First-principles data

Crystal	Space group	Theory	Remark	Energy of mixing from Al2HfN2 and Y2HfN2 in the R-3m structure [meV/atom]
YAlHfN2	C2/m	rVV10	doubtful: two programs disagree under rVV10	-43.07